## cubic BaMoO₃, double counting: following, kelvin: 600
PBEsol+DMFT at 600 K, paramagnetic results
paramagnet's gap by DMFT: 0.0 eV
mass enhancement by DMFT: 1.7
electronic heat capacity coefficient γ by DMFT, per formula unit: 9.1 mJ/(mol K²)
paramagnet's largest lasting local moment along one axis by DMFT: 0.7 μB
largest instantaneous local moment along one axis by DMFT: 1.83 μB

## NaV₄O₅ (space group Cm)
r2SCAN+U results
remark: the magnetic order is undecided
largest atomic moment: 2.19 μB
magnetisation: 0.02 T
size of the spin polarisation at Fermi level: 15 %
lead of parallel spins over the best other order: -189 meV per magnetic atom